{"formula": "gas-phase reaction of the precursor Ir(hfac)(CO)2 with the co-reactant SiH2Cl2, giving IrH(SiHCl2)(hfac)(CO)2 by oxidative addition", "case": "hfac: hexafluoroacetylacetonate", "xc": "ωB97X-D3(BJ)", "ΔS‡ (298 K, 1 bar, singlet path, vs. separated reactants) [J/(mol K)]": -176.7, "ΔZPE‡ (singlet, relative to separated reactants) [kJ/mol]": 0.4}
{"formula": "amorphous InGaO_x (In/Ga = 1/5)", "case": "Ga atom (bonded to 5 O at 1.83 to 2.12 Å), non-defective cell, melt-quench realization 3", "xc": "LAK on r²SCAN geometries", "remark": "such values missed their lab check; a learned potential made the glass", "NQCC C_Q for Ga-71 [MHz]": -23.7}
{"formula": "Si3H8* dissociation into SiH3SiH2SiH2* and H* on Si-terminated TaSi2(10-12) with 9.2 preadsorbed Cl atoms per nm²", "case": "supercell area of 1.53 nm²", "xc": "harmonic transition-state theory on optB88-vdW//rev-vdW-DF2", "remark": "the same calculation in rev-vdW-DF2 missed its lab check on clean surfaces' barriers; the layer has a lower arrangement that the search missed; the surface itself rearranges; the layer rearranges into a higher form than its reference, and a lower one may exist; may include a further rebuilding of the surface; the layer is metastable; getting through the layer probably has a higher barrier", "log10(s_r) at 300 °C, with s_r the reactive sticking coefficient without blocking by the layer": -10.9}
{"formula": "interstitial H in amorphous In-La oxide (In:La = 5:1)", "case": "mean over sites", "xc": "r²SCAN", "remark": "a learned potential made the glass; not checked against measurements; the RPA puts such levels lower in energy", "thermodynamic transition level (+1/-1) below E_C (only the hydride considered at q = -1) [eV]": -1.06}
{"formula": "hydroxylated monoclinic HfO2(001), with 7.6 bridging OH per nm²", "case": "O atom (bonded to O and Hf of the surface; accepting an H bond from O) of adsorbed atomic O, coverage 0.95 per nm²", "xc": "r²SCAN ΔSCF on r²SCAN+rVV10 geometries", "remark": "not checked against measurements; less sure, as electrons probably drifted into a level that the hole pulls down", "ΔBE(O 1s) vs. gas-phase H2O (reference O bonded to 2 H) [eV]": -3.17, "final-state term of ΔBE(O 1s) vs. gas-phase H2O (reference O bonded to 2 H) [eV]": -3.86}
{"formula": "Al(CH3) on Al/Co-terminated CoAl(110) with 14.3 preadsorbed Al atoms/nm²", "case": "supercell area of 0.91 nm²", "xc": "rev-vdW-DF2", "shortest Al(adsorbate)–Al(surface) bond length [Å]": 2.84, "Al–C bond length in the adsorbate [Å]": 1.98, "C–H bond length in the adsorbate [Å]": 1.10}
{"formula": "acid hydrolysis of the Zr–O bond in the ZrO2 cluster model Zr(OH)3-OZr(OH)3 by aqueous H3O⁺", "case": "reactants plus 6 explicit H2O, etchant conc. 1 M, hydrolysis route", "xc": "ωB97M-V/SMD//B3LYP-D4", "remark": "this method missed its lab check; the metal has fewer neighbors than in many solids, so may react far more easily than its film; the metal may hold too few waters; ωB97M-V's barriers on metals are below measured ones; forms with a further bridge, which can be much lower, were left out", "Gibbs energy of activation at 25 °C taken as the largest increase from the reactants or any preceding minimum [kJ/mol]": 63.2, "log10 of the Eyring rate constant per bond (s⁻¹) at 25 °C and 1 M etchant": 1.7}
{"formula": "amorphous In-Ga-Zn oxide (In:Ga:Zn = 1:1:4)", "case": "O atom (bonded to 1 Ga and 2 Zn; to 1 Ga and 3 Zn without the defect; 3.80 Å from the defect) at interstitial H (charge -1; as a hydroxyl; nearest metals Zn at 2.5 Å, Zn at 2.5 Å, In at 2.7 Å, Zn at 2.7 Å and Zn at 2.8 Å)", "xc": "HSE06 on r²SCAN geometries", "remark": "such values missed their lab check; a learned potential made the glass; metals trap two of the electrons, and in HSE06 such forms are almost never as stable as charge +1; includes a lasting rearrangement of the glass", "oxygen-17 quadrupolar coupling C_Q [MHz]": -4.79}
{"formula": "a-InGaZnO4 (6.9 OH/nm²)", "case": "band of the antisymmetric C-H stretch of CH3 bonded to C (4 modes per cell) at the reacting site after the step O-AlMe(OiPr)* + H2O → O-Al(OH)(OiPr)* + CH4 (earlier: AlMe2(OiPr) monomer binds at O-H and loses Me as CH4), 1.2 nm² surface cell", "xc": "rev-vdW-DF2", "remark": "one small patch, and a learned potential made the glass; the product may have lower forms", "average length of the stretching bonds [Å]": 1.103}
{"formula": "diamond (carbon)", "case": "S at a substitutional site, charge -1, spin 1/2, about C2v symmetry, nucleus: C with 4 C at 1.53 to 1.56 Å, 3.07 Å from the atom with the most spin, mean of 4 alike", "xc": "HSE", "remark": "probably depends on the cell's size", "smallest-magnitude principal component of the carbon-13 HFC tensor [MHz]": 25.0, "middle principal component of the carbon-13 HFC tensor (ordered by magnitude) [MHz]": 25.5, "largest-magnitude principal value of the ¹³C hyperfine tensor [MHz]": 27.4, "part of the ¹³C hyperfine constant a_iso due to core-electron spin polarization [MHz]": 0.15}
{"formula": "amorphous Ga2O3", "case": "O atom (bonded to 3 Ga; 2.68 Å from the defect) at an O vacancy holding two H (charge +2; as one H on metal and a hydroxyl; the missing O was bonded to 3 Ga; nearest metals Ga at 1.8 Å, Ga at 1.9 Å, Ga at 2.3 Å, Ga at 3.0 Å and Ga at 3.7 Å)", "xc": "r²SCAN", "remark": "such values missed their lab check; a learned potential made the glass", "oxygen-17 quadrupolar coupling C_Q [MHz]": 5.95, "EFG asymmetry parameter η": 0.26}
{"formula": "a-In–Ga–Zn–O with cation ratio In:Ga:Zn = 1:1:2", "case": "Zn atom (bonded to 6 O; to 5 O without the defect; 2.54 Å from the defect) at interstitial H (charge -1; as a hydroxyl; nearest metals Zn at 2.5 Å, Zn at 2.5 Å, Zn at 2.7 Å, Ga at 2.8 Å and In at 3.1 Å)", "xc": "r²SCAN", "remark": "not checked against measurements; a learned potential made the glass; it may ionize in a larger cell; metals trap two of the electrons, and in HSE06 such forms are almost never as stable as charge +1; includes a lasting rearrangement of the glass; without the cell's charged background, about 0.2 eV higher per unit of positive charge; with the core hole its sign may differ", "Zn 1s BE shift (initial state only) vs. mean Zn BE of the defect-free film [eV]": 0.02, "initial-state contribution to the Zn 1s binding energy shift, referenced to the same atom with no defect present [eV]": -0.39}
{"formula": "amorphous InGaO_x (In/Ga = 1/1)", "case": "O atom (neighbours Ga at 1.87 Å (which has 4 O), Ga at 1.99 Å (5 O), In at 2.06 Å (4 O); 3.91 Å from the defect) at an O vacancy (charge 0; the missing O was bonded to 3 Ga; nearest metals Ga at 1.4 Å, Ga at 1.9 Å, Ga at 2.3 Å, In at 3.4 Å and Ga at 3.7 Å)", "xc": "HSE06 ΔSCF on r²SCAN geometries", "remark": "not checked against measurements; a learned potential made the glass", "E_B(O 1s) − ⟨E_B(O 1s, defect-free film)⟩ [eV]": -0.27}
{"formula": "a single Fe adatom on monolayer WS2", "xc": "transition-state theory on HSE06//r²SCAN+rVV10 with r²SCAN+rVV10's prefactor", "remark": "the same calculation in r2SCAN+rVV10 missed its lab check on barriers; assumes that the spin changes freely along the path", "single-path hopping rate in the most favourable direction at 25 °C [s⁻¹]": 870, "single-path hopping rate in the most favourable direction at 100 °C [s⁻¹]": 85000, "single-path hopping rate in the most favourable direction at 250 °C [s⁻¹]": 1.6e+07, "single-path hopping rate in the most favourable direction at 400 °C [s⁻¹]": 2.9e+08}
{"formula": "a-In–Ga–Zn–O with cation ratio In:Ga:Zn = 5:1:3", "case": "O vacancy (charge +1; the missing O was bonded to 3 In and 1 Zn; nearest metals Zn at 1.8 Å, In at 2.1 Å, In at 2.2 Å, In at 2.8 Å and Zn at 3.0 Å)", "xc": "HSE", "remark": "not checked against measurements; a learned potential made the glass; it may ionize in a larger cell", "energy of charge state q minus the mean energy of states q−1 and q+1 (q is never stable when positive) [eV]": 0.82}
{"formula": "monoclinic zirconium(IV) oxide", "case": "H–Nb complex (H_{i}–Nb_{Zr}), charge +1, spin 1/2, about C1 symmetry, nucleus: Nb with 7 O at 2.05 to 2.21 Å and 1 H at 2.34 Å, part of the defect and with the most spin", "xc": "r²SCAN on HSE06 geometries", "Voronoi spin population of the atom [electrons]": 0.728}
{"formula": "BH2(ads) on Cl-precovered Rh(211) with an Cl areal density of 5.6 × 10^14 cm⁻²", "case": "supercell area of 1.07 nm²", "xc": "rev-vdW-DF2", "remark": "this method missed its lab check on clean surfaces", "formation energy w.r.t. BH3(g) + H2(g) [eV]": -1.94, "ΔE_ads relative to the clean surface (positive = weaker adsorption) [eV]": 0.65}
{"formula": "gaseous BFI", "case": "name: fluoroiodoboron", "xc": "binary-encounter-Bethe (BEB) theory on G0W0 levels//ωB97X-D3(BJ)", "remark": "not checked against measurements", "total electron-impact ionization cross section at 70 eV [Å²]": 8.06, "total electron-impact ionization cross section at 100 eV [Å²]": 7.65, "total electron-impact ionization cross section at 200 eV [Å²]": 5.91, "total electron-impact ionization cross section at 500 eV [Å²]": 3.43, "total electron-impact ionization cross section at 1000 eV [Å²]": 2.08}
{"formula": "β-ZrF4(-111)", "case": "ligand transfer F* + Ga(NMe2)3 → NMe2* + GaF(NMe2)2, which hands NMe2 to a top Zr atom (originally bonded to 6 F), 1.80 nm² cell", "xc": "HSE06-D3(BJ)//r²SCAN+rVV10", "remark": "r2SCAN+rVV10 missed its lab check on barriers; a higher saddle may lie on the way; a lower path may exist; a more strongly bound state lies off this path", "overall activation barrier including product desorption (maximum energy increase from any state to a subsequent one) [eV]": 1.57}
{"formula": "cubic wolfram", "sg": "Im-3m", "case": "ledge along [0-11] characteristic of vicinal planes tilted towards (100) from the (211) face, non-reconstructed (411) vicinal slab, 1 ML step height, 4.6 Å terrace width", "xc": "r²SCAN+rVV10 on rescaled PBEsol geometries", "remark": "this method missed its lab check; depends on the convention for the terraces' area, here their perpendicular projection", "step energy per repeat unit along the edge [meV]": 638, "step energy per unit length [meV/Å]": 142.3}
{"formula": "Al-doped tetragonal (P42/nmc) Hf0.5Zr0.5O2 with Al on 6.25% of cation sites and compensating vacancies on 1.56% of O sites", "case": "epitaxial constraint: polar phase (001), biaxial strain +1%, orientation of lowest energy for this phase, 1 SQS, Hf15Zr15Al2O63", "xc": "HSE06 on r²SCAN+rVV10 geometries", "remark": "not checked against measurements; the tetragonal cell is distorted, and is tetragonal only on average", "highest occupied level relative to that of the polar Pca2_1 film, aligned at the anions [eV]": -0.05, "ΔE_CBM vs polar Pca21 film (anion alignment) [eV]": 0.48}
{"formula": "near-interfacial O_i defect in a SiO2/Si3N4 stack", "case": "5.8 Å into amorphous SiO2 from interface 1, bonded to 1 O + 1 Si at charge 0 and to 2 Si at charge -2", "xc": "HISS", "remark": "one site in one model; the defect moves or rebonds away from this site; its depth differs with its charge; the same calculation in HSE06 missed its lab check", "disproportionation energy U_eff for 2 D^q → D^(q+1) + D^(q−1), q = -1 [eV]": -1.64}
{"formula": "acetic acid adsorbed on Si(100)-(2×1), with one Br on each dimer atom", "case": "molecularly adsorbed at 0.85 per nm²", "xc": "r²SCAN+rVV10", "deformation energy of the substrate [eV]": 0.01, "adsorbate distortion energy [eV]": 0.00, "adsorbate-surface interaction energy E_int at the adsorbed geometry [eV]": -0.33, "non-local van der Waals contribution to the adsorption energy [eV]": -0.16}
{"formula": "amorphous GaZnO_x (Ga/Zn = 1/1)", "case": "O atom (bonded to 2 Ga and 1 Zn at 1.84 to 1.98 Å), non-defective cell, melt-quench realization 8", "xc": "r²SCAN with semicore states", "remark": "such values missed their lab check; a learned potential made the glass", "oxygen-17 quadrupolar coupling C_Q [MHz]": 5.76}